## MgNiMn3O8 [R-3m]
r²SCAN+U results
volume: 11 Å³/atom

## CsRbPtSe2 [Imm2]
r²SCAN+rVV10 results
volume: 30 Å³/atom

## CsRbCeF6 [P-31c]
r2SCAN results
volume: 25 Å³/atom

## LaMgAg4Zn2 [R-3m]
r2SCAN results
volume: 20 Å³/atom

## Na2U3Se8 [C2/m]
r²SCAN+rVV10 results
volume: 31 Å³/atom

## Sc3MnGa5 [Amm2]
r2SCAN results
volume: 18 Å³/atom

## TlNi(SO4)2 [C2/m]
r²SCAN+U results
volume: 14 Å³/atom

## CaAuZn2Si [I4mm]
r2SCAN results
volume: 19 Å³/atom